Calculated properties

beta-germanium nitride (space group P6$_3$/m), N vacancy, Wyckoff position 6h (0.33, 0.3, 0.25), chemical potentials set by the host's decomposition phases | r2SCAN with HSE06 band edges | defect formation enthalpy with the Fermi energy at midgap 2.21 eV
BaFe$_2$(P$_2$O$_7$)$_2$(100) slab (space group P$\bar{1}$), O termination above a half-occupied layer of Ba and P | r2SCAN+U | surface formation energy 0.56 J/m2